Relaxed structures from a DFT study of these cases:
- trimethylindium adsorbed on a full inhibitor layer of aniline (bound by aniline → C6H6N* + ½ H2; 4.5 per nm²) on bare TiN(100)
- the reaction InMe3 → InMe2* + Me* (InMe3 = trimethylindium) at a full inhibitor layer of aniline (bound by aniline → C6H6N* + ½ H2; 4.5 per nm²) on bare TiN(100)
- the reaction [C6H6N]* + InMe3 → Me* + [C6H6N]InMe2 (InMe3 = trimethylindium) at a full inhibitor layer of aniline (bound by aniline → C6H6N* + ½ H2; 4.5 per nm²) on bare TiN(100)
- trimethylindium adsorbed on a full inhibitor layer of aniline (bound by aniline → C6H6N* + ½ H2; 4.5 per nm²), less one molecule per cell, on bare TiN(100)
- the reaction InMe3 → InMe2* + Me* (InMe3 = trimethylindium) at a full inhibitor layer of aniline (bound by aniline → C6H6N* + ½ H2; 4.5 per nm²), less one molecule per cell, on bare TiN(100)
- the reaction [C6H6N]* + InMe3 → Me* + [C6H6N]InMe2* (InMe3 = trimethylindium) at a full inhibitor layer of aniline (bound by aniline → C6H6N* + ½ H2; 4.5 per nm²), less one molecule per cell, on bare TiN(100)

They can include metastable forms and reference structures, such as a clean host or a free molecule. Learned potentials proposed many of the starting structures, and made any amorphous part.

A slab (C45H51InN87Ti80), relaxed in r2SCAN+rVV10 with the first 80 atoms held:
264
Lattice="13.3585 0 0 0 13.3585 0 0 0 30" pbc="T T F"
N 0 0 6
N 6.679 0 6
Ti 4.676 0.668 6
Ti 11.355 0.668 6
N 2.672 1.336 6
N 9.351 1.336 6
Ti 0.668 2.004 6
Ti 7.347 2.004 6
N 5.343 2.672 6
N 12.023 2.672 6
Ti 3.34 3.34 6
Ti 10.019 3.34 6
N 1.336 4.008 6
N 8.015 4.008 6
Ti 6.011 4.676 6
Ti 12.691 4.676 6
N 4.008 5.343 6
N 10.687 5.343 6
Ti 2.004 6.011 6
Ti 8.683 6.011 6
N 0 6.679 6
N 6.679 6.679 6
Ti 4.676 7.347 6
Ti 11.355 7.347 6
N 2.672 8.015 6
N 9.351 8.015 6
Ti 0.668 8.683 6
Ti 7.347 8.683 6
N 5.343 9.351 6
N 12.023 9.351 6
Ti 3.34 10.019 6
Ti 10.019 10.019 6
N 1.336 10.687 6
N 8.015 10.687 6
Ti 6.011 11.355 6
Ti 12.691 11.355 6
N 4.008 12.023 6
N 10.687 12.023 6
Ti 2.004 12.691 6
Ti 8.683 12.691 6
Ti 0 0 8.112
Ti 6.679 0 8.112
N 4.676 0.668 8.112
N 11.355 0.668 8.112
Ti 2.672 1.336 8.112
Ti 9.351 1.336 8.112
N 0.668 2.004 8.112
N 7.347 2.004 8.112
Ti 5.343 2.672 8.112
Ti 12.023 2.672 8.112
N 3.34 3.34 8.112
N 10.019 3.34 8.112
Ti 1.336 4.008 8.112
Ti 8.015 4.008 8.112
N 6.011 4.676 8.112
N 12.691 4.676 8.112
Ti 4.008 5.343 8.112
Ti 10.687 5.343 8.112
N 2.004 6.011 8.112
N 8.683 6.011 8.112
Ti 0 6.679 8.112
Ti 6.679 6.679 8.112
N 4.676 7.347 8.112
N 11.355 7.347 8.112
Ti 2.672 8.015 8.112
Ti 9.351 8.015 8.112
N 0.668 8.683 8.112
N 7.347 8.683 8.112
Ti 5.343 9.351 8.112
Ti 12.023 9.351 8.112
N 3.34 10.019 8.112
N 10.019 10.019 8.112
Ti 1.336 10.687 8.112
Ti 8.015 10.687 8.112
N 6.011 11.355 8.112
N 12.691 11.355 8.112
Ti 4.008 12.023 8.112
Ti 10.687 12.023 8.112
N 2.004 12.691 8.112
N 8.683 12.691 8.112
N 0 0.008 10.239
Ti 11.385 0.645 10.215
Ti 4.696 0.65 10.228
N 2.678 1.33 10.246
N 9.358 1.329 10.243
Ti 0.674 2.005 10.228
Ti 7.349 1.996 10.231
N 5.338 2.676 10.238
N 12.018 2.679 10.239
Ti 3.31 3.347 10.223
Ti 9.988 3.352 10.224
Ti 6.057 4.686 10.227
Ti 12.733 4.692 10.226
N 4.006 5.342 10.244
N 10.687 5.346 10.246
Ti 1.958 6.005 10.216
Ti 8.639 5.998 10.216
Ti 4.7 7.333 10.216
Ti 11.384 7.344 10.231
N 2.673 8.012 10.237
N 9.358 8.011 10.236
Ti 0.656 8.688 10.245
Ti 7.347 8.681 10.231
N 5.339 9.359 10.24
Ti 3.314 10.036 10.219
Ti 10.011 10.048 10.229
Ti 6.051 11.368 10.236
Ti 12.723 11.36 10.234
N 4.007 12.024 10.247
Ti 1.961 12.693 10.229
Ti 8.652 12.68 10.225
N 6.678 0.004 10.258
N 1.338 4.003 10.252
N 8.016 3.999 10.253
N 6.676 6.685 10.257
N 13.356 6.688 10.261
N 12.017 9.361 10.268
N 1.338 10.684 10.258
N 8.019 10.679 10.267
N 10.688 12.024 10.252
Ti 9.342 1.341 12.237
Ti 5.359 2.658 12.219
Ti 12.034 2.664 12.219
Ti 3.998 5.346 12.231
Ti 10.678 5.345 12.233
Ti 2.662 8.023 12.221
Ti 9.334 8.013 12.213
Ti 5.351 9.344 12.224
Ti 4.006 12.031 12.239
N 4.656 0.669 12.336
N 11.342 0.681 12.337
Ti 2.659 1.344 12.26
N 0.668 2.005 12.32
N 7.352 1.999 12.33
N 3.365 3.342 12.318
N 10.035 3.338 12.34
N 6 4.675 12.329
N 12.684 4.677 12.338
N 2.019 6.016 12.323
N 8.69 6.018 12.323
N 4.639 7.349 12.315
N 11.327 7.339 12.332
N 0.679 8.687 12.346
N 7.346 8.677 12.341
Ti 12.028 9.349 12.32
N 3.366 10.011 12.323
N 10.016 10.004 12.298
N 12.698 11.372 12.322
Ti 10.685 12.064 12.296
N 2.007 12.707 12.345
N 8.687 12.69 12.321
N 6.013 11.349 12.361
Ti 13.347 0.007 12.51
Ti 1.37 4.003 12.526
Ti 8.042 4.003 12.523
Ti 6.636 6.664 12.513
Ti 13.336 6.652 12.533
Ti 1.383 10.7 12.516
Ti 8.045 10.66 12.508
Ti 6.667 13.333 12.531
H 3.311 2.031 14.309
H 11.422 8.658 14.389
N 6.67 0.133 14.505
H 9.728 1.985 14.451
N 1.416 3.93 14.481
N 8.02 4.049 14.484
N 6.479 6.79 14.479
N 13.315 6.753 14.498
H 9.3 8.144 14.497
H 2.883 8.458 14.461
H 12.832 9.795 14.516
N 1.528 10.79 14.486
C 13.198 0.155 14.648
H 4.944 4.561 14.568
H 11.683 4.609 14.638
N 8.194 10.605 14.587
H 5.195 11.245 14.619
H 7.242 0.929 14.785
H 7.529 4.888 14.788
H 0.547 7.537 14.775
H 7.05 7.574 14.793
H 1.162 11.683 14.806
H 12.576 1.009 14.941
H 0.911 4.712 14.89
C 11.839 9.535 14.899
H 7.723 11.445 14.924
H 0.809 0.29 15.13
In 10.557 11.345 15.085
H 12.732 12.618 15.078
C 2.661 1.96 15.182
C 9.279 2.199 15.42
C 1.722 2.984 15.424
C 2.496 8.766 15.432
C 5.019 5.111 15.504
C 8.949 8.453 15.48
C 8.413 3.3 15.557
C 11.825 5.145 15.574
C 5.793 6.287 15.563
C 12.665 6.274 15.61
C 8.315 9.697 15.639
C 1.828 9.999 15.559
C 5.311 11.761 15.567
C 6.079 12.942 15.62
H 3.656 0.215 15.921
H 12.004 9.172 15.915
C 2.931 0.987 16.137
H 10.427 0.679 16.37
H 9.738 6.681 16.381
H 3.28 7.024 16.387
C 9.723 1.484 16.521
C 2.786 7.975 16.532
H 3.893 3.651 16.588
C 9.233 7.624 16.554
C 1.117 3.014 16.697
H 10.674 3.743 16.694
C 4.451 4.575 16.654
C 11.268 4.64 16.741
H 4.222 10.28 16.657
C 4.771 11.209 16.721
C 5.908 6.922 16.816
C 6.254 0.189 16.882
H 6.83 1.105 16.944
C 7.996 3.629 16.867
H 0.418 3.811 16.924
C 12.866 6.891 16.864
H 0.141 7.767 16.915
H 6.455 7.855 16.876
C 1.47 10.397 16.866
H 7.336 4.478 17.008
C 7.934 10.047 16.951
H 0.957 11.346 16.993
H 7.455 11.004 17.119
C 10.593 11.765 17.241
C 2.286 1.007 17.366
H 11.453 12.405 17.455
C 1.39 2.04 17.64
H 9.686 12.231 17.621
H 10.735 10.793 17.719
C 9.303 1.822 17.802
C 8.884 8.01 17.842
C 2.442 8.398 17.811
C 4.617 5.192 17.888
C 8.435 2.902 17.96
C 11.493 5.249 17.969
C 5.347 6.377 17.955
C 12.293 6.388 18.017
C 8.225 9.223 18.026
C 1.782 9.616 17.964
C 4.95 11.823 17.955
C 5.695 12.998 18.022
H 2.499 0.241 18.101
H 0.895 2.088 18.604
H 9.655 1.259 18.658
H 9.117 7.367 18.681
H 2.671 7.776 18.667
H 4.178 4.755 18.777
H 4.521 11.384 18.848
H 11.052 4.836 18.868
H 5.474 6.891 18.902
H 5.844 0.139 18.974
H 8.098 3.188 18.95
H 12.477 6.891 18.96
H 7.938 9.543 19.021
H 1.5 9.96 18.954

A slab (C45H51InN87Ti80), relaxed in r2SCAN+rVV10 with the first 80 atoms held:
264
Lattice="13.3585 0 0 0 13.3585 0 0 0 30" pbc="T T F"
N 0 0 6
N 6.679 0 6
Ti 4.676 0.668 6
Ti 11.355 0.668 6
N 2.672 1.336 6
N 9.351 1.336 6
Ti 0.668 2.004 6
Ti 7.347 2.004 6
N 5.343 2.672 6
N 12.023 2.672 6
Ti 3.34 3.34 6
Ti 10.019 3.34 6
N 1.336 4.008 6
N 8.015 4.008 6
Ti 6.011 4.676 6
Ti 12.691 4.676 6
N 4.008 5.343 6
N 10.687 5.343 6
Ti 2.004 6.011 6
Ti 8.683 6.011 6
N 0 6.679 6
N 6.679 6.679 6
Ti 4.676 7.347 6
Ti 11.355 7.347 6
N 2.672 8.015 6
N 9.351 8.015 6
Ti 0.668 8.683 6
Ti 7.347 8.683 6
N 5.343 9.351 6
N 12.023 9.351 6
Ti 3.34 10.019 6
Ti 10.019 10.019 6
N 1.336 10.687 6
N 8.015 10.687 6
Ti 6.011 11.355 6
Ti 12.691 11.355 6
N 4.008 12.023 6
N 10.687 12.023 6
Ti 2.004 12.691 6
Ti 8.683 12.691 6
Ti 0 0 8.112
Ti 6.679 0 8.112
N 4.676 0.668 8.112
N 11.355 0.668 8.112
Ti 2.672 1.336 8.112
Ti 9.351 1.336 8.112
N 0.668 2.004 8.112
N 7.347 2.004 8.112
Ti 5.343 2.672 8.112
Ti 12.023 2.672 8.112
N 3.34 3.34 8.112
N 10.019 3.34 8.112
Ti 1.336 4.008 8.112
Ti 8.015 4.008 8.112
N 6.011 4.676 8.112
N 12.691 4.676 8.112
Ti 4.008 5.343 8.112
Ti 10.687 5.343 8.112
N 2.004 6.011 8.112
N 8.683 6.011 8.112
Ti 0 6.679 8.112
Ti 6.679 6.679 8.112
N 4.676 7.347 8.112
N 11.355 7.347 8.112
Ti 2.672 8.015 8.112
Ti 9.351 8.015 8.112
N 0.668 8.683 8.112
N 7.347 8.683 8.112
Ti 5.343 9.351 8.112
Ti 12.023 9.351 8.112
N 3.34 10.019 8.112
N 10.019 10.019 8.112
Ti 1.336 10.687 8.112
Ti 8.015 10.687 8.112
N 6.011 11.355 8.112
N 12.691 11.355 8.112
Ti 4.008 12.023 8.112
Ti 10.687 12.023 8.112
N 2.004 12.691 8.112
N 8.683 12.691 8.112
N 0 0.007 10.242
Ti 4.697 0.65 10.231
Ti 11.387 0.658 10.217
N 2.679 1.33 10.247
N 9.357 1.33 10.237
Ti 0.675 2.006 10.228
Ti 7.348 1.997 10.231
N 5.337 2.676 10.24
N 12.017 2.681 10.238
Ti 3.308 3.346 10.227
Ti 9.986 3.353 10.224
Ti 6.054 4.687 10.229
Ti 12.731 4.688 10.227
N 4.005 5.342 10.246
N 10.686 5.345 10.248
Ti 1.96 6.004 10.221
Ti 8.641 6.005 10.22
Ti 4.7 7.334 10.218
Ti 11.384 7.338 10.228
N 2.675 8.01 10.238
N 9.357 8.008 10.237
Ti 0.661 8.682 10.24
Ti 7.345 8.68 10.242
N 5.34 9.359 10.244
N 12.02 9.356 10.239
Ti 3.317 10.036 10.222
Ti 10.006 10.027 10.23
Ti 6.049 11.366 10.248
Ti 12.737 11.356 10.224
N 4.007 12.024 10.25
N 10.69 12.023 10.239
Ti 1.966 12.695 10.232
Ti 8.643 12.686 10.229
N 6.678 0.002 10.262
N 1.337 4.004 10.256
N 8.015 4.001 10.253
N 6.676 6.685 10.259
N 13.357 6.685 10.262
N 1.342 10.683 10.257
N 8.02 10.679 10.269
Ti 9.343 1.335 12.226
Ti 5.357 2.658 12.219
Ti 12.031 2.668 12.218
Ti 3.997 5.344 12.235
Ti 10.677 5.346 12.236
Ti 2.661 8.021 12.22
Ti 9.336 8.015 12.215
Ti 5.355 9.344 12.23
Ti 4.008 12.031 12.245
Ti 10.693 12.03 12.208
N 4.657 0.669 12.342
N 11.332 0.676 12.32
Ti 2.653 1.341 12.263
N 0.661 2 12.321
N 7.351 1.998 12.325
N 3.361 3.341 12.328
N 10.033 3.338 12.343
N 6.001 4.674 12.327
N 12.68 4.677 12.339
N 2.015 6.014 12.333
N 8.689 6.018 12.328
N 4.64 7.35 12.315
N 11.328 7.342 12.338
N 0.678 8.687 12.341
Ti 12.033 9.345 12.257
N 3.364 10.011 12.332
N 10.039 10.012 12.328
N 12.688 11.366 12.312
N 8.709 12.69 12.348
N 7.351 8.681 12.366
Ti 8.062 10.681 12.433
N 6.016 11.35 12.374
N 2.002 12.708 12.35
Ti 13.337 0.008 12.48
Ti 1.363 4.003 12.519
Ti 8.039 4.002 12.505
Ti 6.64 6.665 12.499
Ti 13.332 6.656 12.52
Ti 1.381 10.699 12.495
Ti 6.664 13.336 12.522
H 3.209 1.964 14.327
H 9.755 2.027 14.448
H 11.382 8.821 14.405
H 12.649 10.161 14.383
N 6.66 0.147 14.511
N 1.352 3.898 14.485
N 7.987 4.033 14.479
H 4.93 4.554 14.499
N 6.461 6.788 14.485
N 13.304 6.779 14.503
H 2.809 8.473 14.472
N 1.476 10.809 14.481
C 12.948 0.121 14.626
H 11.585 4.7 14.629
H 9.31 8.262 14.632
H 5.2 11.252 14.601
N 8.355 10.76 14.693
H 7.206 0.958 14.795
H 7.467 4.853 14.784
H 0.588 7.517 14.786
H 6.996 7.587 14.815
H 1.116 11.709 14.787
H 12.469 1.077 14.867
H 0.842 4.677 14.896
C 11.869 9.639 14.941
H 12.221 12.686 14.88
H 7.822 11.59 14.959
C 2.514 1.871 15.164
H 0.438 0.029 15.311
C 9.286 2.211 15.413
C 1.597 2.917 15.407
C 4.971 5.094 15.442
C 2.437 8.793 15.444
C 8.381 3.285 15.546
C 5.742 6.271 15.537
C 5.271 11.783 15.545
C 11.739 5.235 15.565
C 12.627 6.327 15.607
C 8.901 8.549 15.597
C 1.77 10.029 15.56
C 6.026 12.974 15.609
C 8.254 9.796 15.728
In 10.429 11.022 15.707
H 12.355 9.189 15.807
H 3.454 0.09 15.888
C 2.735 0.869 16.101
H 10.501 0.75 16.374
H 3.224 7.06 16.407
C 9.747 1.514 16.519
H 3.813 3.616 16.465
H 9.609 6.759 16.533
C 2.734 8.013 16.55
C 4.369 4.538 16.565
H 4.158 10.305 16.612
C 0.955 2.927 16.664
H 10.53 3.874 16.672
C 11.16 4.745 16.728
C 9.092 7.699 16.68
C 4.694 11.241 16.686
C 5.805 6.889 16.804
C 6.149 0.236 16.871
H 6.716 1.157 16.945
C 7.937 3.59 16.855
H 0.27 3.736 16.892
C 12.846 6.925 16.87
H 0.169 7.762 16.936
H 6.327 7.832 16.889
C 1.416 10.435 16.868
H 7.242 4.412 16.99
C 7.758 10.122 17.008
H 0.909 11.388 16.99
H 7.276 11.08 17.154
C 2.061 0.878 17.315
C 1.183 1.926 17.591
C 10.339 11.877 17.673
C 9.309 1.836 17.799
C 4.5 5.132 17.816
C 2.402 8.448 17.829
H 9.405 12.405 17.846
H 11.187 12.542 17.83
C 8.397 2.882 17.95
C 5.221 6.32 17.92
C 8.637 8.068 17.938
C 4.821 11.87 17.919
H 2.246 0.096 18.041
C 11.404 5.333 17.963
C 12.25 6.438 18.019
C 1.739 9.666 17.973
C 5.553 13.053 17.997
C 7.954 9.273 18.087
H 10.41 11.021 18.347
H 0.666 1.966 18.544
H 9.684 1.3 18.661
H 4.038 4.68 18.684
H 2.638 7.835 18.689
H 8.799 7.412 18.785
H 4.361 11.438 18.8
H 5.662 0.207 18.947
H 8.043 3.154 18.938
H 10.946 4.929 18.858
H 5.314 6.823 18.877
H 12.461 6.923 18.966
H 1.463 10.02 18.96
H 7.575 9.572 19.058

A slab (C45H51InN87Ti80), relaxed in r2SCAN+rVV10 with the first 80 atoms held:
264
Lattice="13.3585 0 0 0 13.3585 0 0 0 30" pbc="T T F"
N 0 0 6
N 6.679 0 6
Ti 4.676 0.668 6
Ti 11.355 0.668 6
N 2.672 1.336 6
N 9.351 1.336 6
Ti 0.668 2.004 6
Ti 7.347 2.004 6
N 5.343 2.672 6
N 12.023 2.672 6
Ti 3.34 3.34 6
Ti 10.019 3.34 6
N 1.336 4.008 6
N 8.015 4.008 6
Ti 6.011 4.676 6
Ti 12.691 4.676 6
N 4.008 5.343 6
N 10.687 5.343 6
Ti 2.004 6.011 6
Ti 8.683 6.011 6
N 0 6.679 6
N 6.679 6.679 6
Ti 4.676 7.347 6
Ti 11.355 7.347 6
N 2.672 8.015 6
N 9.351 8.015 6
Ti 0.668 8.683 6
Ti 7.347 8.683 6
N 5.343 9.351 6
N 12.023 9.351 6
Ti 3.34 10.019 6
Ti 10.019 10.019 6
N 1.336 10.687 6
N 8.015 10.687 6
Ti 6.011 11.355 6
Ti 12.691 11.355 6
N 4.008 12.023 6
N 10.687 12.023 6
Ti 2.004 12.691 6
Ti 8.683 12.691 6
Ti 0 0 8.112
Ti 6.679 0 8.112
N 4.676 0.668 8.112
N 11.355 0.668 8.112
Ti 2.672 1.336 8.112
Ti 9.351 1.336 8.112
N 0.668 2.004 8.112
N 7.347 2.004 8.112
Ti 5.343 2.672 8.112
Ti 12.023 2.672 8.112
N 3.34 3.34 8.112
N 10.019 3.34 8.112
Ti 1.336 4.008 8.112
Ti 8.015 4.008 8.112
N 6.011 4.676 8.112
N 12.691 4.676 8.112
Ti 4.008 5.343 8.112
Ti 10.687 5.343 8.112
N 2.004 6.011 8.112
N 8.683 6.011 8.112
Ti 0 6.679 8.112
Ti 6.679 6.679 8.112
N 4.676 7.347 8.112
N 11.355 7.347 8.112
Ti 2.672 8.015 8.112
Ti 9.351 8.015 8.112
N 0.668 8.683 8.112
N 7.347 8.683 8.112
Ti 5.343 9.351 8.112
Ti 12.023 9.351 8.112
N 3.34 10.019 8.112
N 10.019 10.019 8.112
Ti 1.336 10.687 8.112
Ti 8.015 10.687 8.112
N 6.011 11.355 8.112
N 12.691 11.355 8.112
Ti 4.008 12.023 8.112
Ti 10.687 12.023 8.112
N 2.004 12.691 8.112
N 8.683 12.691 8.112
N -0.001 0.005 10.233
Ti 11.345 0.647 10.226
Ti 4.689 0.658 10.224
N 2.677 1.331 10.243
N 9.351 1.332 10.239
Ti 0.687 2.032 10.208
Ti 7.353 1.993 10.231
N 5.341 2.678 10.238
N 12.017 2.679 10.239
Ti 3.317 3.347 10.227
Ti 9.987 3.36 10.222
Ti 6.059 4.689 10.23
Ti 12.726 4.696 10.215
N 4.007 5.343 10.244
N 10.686 5.348 10.246
Ti 1.96 6.006 10.22
Ti 8.642 6.004 10.226
Ti 4.7 7.332 10.22
Ti 11.384 7.342 10.237
N 2.675 8.009 10.238
N 9.36 8.013 10.246
Ti 0.663 8.686 10.241
Ti 7.352 8.676 10.237
N 5.34 9.358 10.239
Ti 3.311 10.031 10.219
Ti 10.006 10.048 10.243
Ti 12.715 11.329 10.23
Ti 6.05 11.371 10.232
N 4.015 12.021 10.243
N 10.689 12.023 10.246
Ti 1.993 12.679 10.219
Ti 8.653 12.676 10.228
N 6.678 0.005 10.258
N 1.338 4.011 10.253
N 8.017 4 10.258
N -0.001 6.688 10.263
N 6.678 6.685 10.262
N 12.015 9.351 10.256
N 1.336 10.683 10.256
N 8.018 10.678 10.259
Ti 13.355 0 12.212
Ti 9.356 1.338 12.23
Ti 5.354 2.66 12.218
Ti 12.03 2.664 12.216
Ti 3.995 5.348 12.235
Ti 10.687 5.338 12.236
Ti 2.659 8.027 12.225
Ti 9.349 8.018 12.23
Ti 5.349 9.343 12.22
Ti 4.001 12.032 12.238
N 4.653 0.67 12.335
Ti 2.656 1.343 12.269
N 0.658 1.985 12.292
N 7.351 1.993 12.32
N 3.36 3.341 12.337
N 10.032 3.338 12.346
N 6.006 4.672 12.329
N 12.671 4.675 12.324
N 2.021 6.014 12.332
N 8.693 6.017 12.342
N 4.643 7.351 12.319
N 0.679 8.691 12.347
N 7.341 8.678 12.346
Ti 12.043 9.35 12.284
N 3.359 10.018 12.328
N 10.03 10.004 12.344
N 6.002 11.36 12.342
N 12.694 11.367 12.341
Ti 10.696 12.053 12.299
N 2.002 12.705 12.328
N 8.692 12.696 12.316
N 11.364 0.691 12.35
N 11.342 7.343 12.356
Ti 1.359 3.995 12.483
Ti 8.045 3.993 12.527
Ti 6.635 6.661 12.511
Ti 13.332 6.66 12.532
Ti 1.372 10.704 12.515
Ti 8.029 10.674 12.489
Ti 6.661 13.349 12.522
H 10.568 11.402 14.291
H 3.211 1.961 14.433
N 1.219 3.734 14.434
H 4.732 4.65 14.387
H 3.065 8.667 14.409
N 6.637 0.177 14.505
N 7.968 3.961 14.498
N 0.084 6.614 14.498
N 6.447 6.74 14.507
H 8.735 8.168 14.531
N 1.464 10.833 14.497
N 8.066 10.754 14.487
H 9.9 2.088 14.613
H 10.886 5.753 14.682
H 5.354 11.183 14.678
H 7.826 11.709 14.749
H 11.675 12.825 14.668
H 7.124 1.032 14.771
H 0.55 4.386 14.83
H 7.366 4.731 14.781
H 0.979 7.008 14.785
H 12.67 9.812 14.771
H 7.006 7.504 14.877
H 11.099 8.921 14.869
H 1.076 11.701 14.858
C 10.76 12.286 14.912
C 2.352 1.681 15.05
H 9.896 12.941 14.962
C 1.296 2.608 15.2
C 4.826 5.12 15.363
C 2.589 8.857 15.369
C 11.936 9.333 15.435
C 9.367 2.261 15.546
C 5.723 6.195 15.539
C 8.748 8.661 15.501
C 1.801 10.01 15.537
C 8.356 3.241 15.597
C 11.501 5.598 15.569
C 12.826 6.066 15.593
C 8.417 10.029 15.572
C 5.339 11.77 15.59
C 5.984 13.022 15.609
H 3.313 13.272 15.799
C 2.464 0.58 15.895
H 12.434 8.527 15.963
C 0.32 2.335 16.183
H 12.847 3.022 16.301
H 3.463 3.736 16.255
H 3.51 7.161 16.267
C 4.141 4.561 16.435
C 2.911 8.041 16.442
H 9.296 6.866 16.507
H 10.616 0.91 16.635
C 9.069 7.917 16.62
C 9.807 1.627 16.702
H 9.901 4.697 16.661
C 10.925 5.037 16.7
H 4.311 10.266 16.71
In 11.207 10.977 16.651
C 4.769 11.246 16.743
C 5.986 0.375 16.825
C 0.176 5.926 16.808
H 1.206 6.253 16.841
C 1.359 10.284 16.847
C 1.524 0.362 16.893
H 6.467 1.347 16.859
C 7.788 3.515 16.864
H 7.002 4.259 16.933
C 5.882 6.678 16.861
C 8.492 10.619 16.867
C 0.444 1.239 17.018
H 6.545 7.517 17.033
H 0.74 11.16 17.002
H 8.206 11.662 16.981
H 1.662 12.905 17.589
C 4.333 5.037 17.726
C 2.481 8.346 17.729
H 13.057 1.077 17.79
C 9.25 1.924 17.94
C 11.631 4.926 17.891
C 12.948 5.378 17.932
C 5.215 6.099 17.925
C 9.103 8.499 17.883
C 1.695 9.479 17.918
C 4.788 11.959 17.936
C 8.234 2.876 18.006
C 8.81 9.857 17.992
C 5.395 13.212 17.962
H 3.807 4.586 18.559
H 2.743 7.701 18.557
C 11.61 11.704 18.645
H 12.588 12.184 18.688
H 9.608 1.432 18.836
H 11.16 4.486 18.761
H 0.171 5.291 18.843
H 9.357 7.91 18.755
H 4.334 11.541 18.827
H 5.413 0.433 18.879
H 5.375 6.495 18.922
H 1.331 9.733 18.908
H 10.852 12.431 18.939
H 7.779 3.123 18.96
H 8.826 10.343 18.961
H 11.6 10.874 19.35
